DFT results

HSE06 ΔSCF on r²SCAN geometries predicts that a Ga atom (with a share of the trapped electrons; neighbours O at 1.87, 1.87 and 1.93 Å; nearest metal Zn at 2.32 Å; 3.42 Å from the defect) at an O vacancy holding one H (charge -1; as H on metal; the missing O was bonded to 1 In and 2 Zn; nearest metals Zn at 1.9 Å, In at 2.4 Å, Zn at 2.8 Å, Ga at 3.2 Å and Ga at 3.4 Å) in low-density a-InGaZnO4 model with ρ = 5.24 g·cm⁻³ (remark: not checked against measurements; a learned potential made the glass; metals trap two of the electrons, and in HSE06 such forms are almost never as stable as charge +1; without the cell's charged background, about 0.2 eV higher per unit of positive charge) has a core-level Ga 2p binding-energy shift (relative to its element's mean in the defect-free film) of -0.85 eV.